Calculated properties

formula  symmetry  method  K0 [GPa]
Hg2ZnTe3  I4/mmm  GGA-PBEsol  60